| Formula | Space group | Case | Theory | Ionization potential (IP) [eV] | lab value |
|---|---|---|---|---|---|
| GaSb | #136 | (001) surface, 8.7 Å thick layer | vdW-DF2 | 5.09 | GaSb (F-43m): ionisation energy = 4.8 eV (photoemission threshold) |
| In$_5$GaTeSe$_5$ | - | $\mathrm{Te_{Se}}^{0}$ center (site 2 of 5) in a sheet, 36-atom supercell | HSE06 | 6.17 | - |